tetragonal cadmium manganese telluride (Cd4Mn5Te9) (I-4m2) / r2SCAN+rVV10 / bulk modulus B 42 GPa
triclinic strontium lanthanum bismuth sulfide (SrLa5BiS7) (P1) / r2SCAN meta-GGA / bulk modulus B 63 GPa
tetragonal thallium tin bromide (TlSn2Br5) (I4/mcm) / r2SCAN+rVV10 / bulk modulus B 19 GPa
trigonal potassium copper rhodium oxide (KCuRh2O4) (P-3m1) / r2SCAN+U / bulk modulus B 152 GPa
Y2Bi2Te3 (R-3m) / r2SCAN+D4 / bulk modulus B 22 GPa
MgScS2 (R-3m) / r2SCAN meta-GGA / bulk modulus B 90 GPa
Sc2B2Se (R-3m) / r2SCAN meta-GGA / bulk modulus B 139 GPa
wurtzite-stannite Cu2MgSiSe4 / r2SCAN meta-GGA / bulk modulus B 65 GPa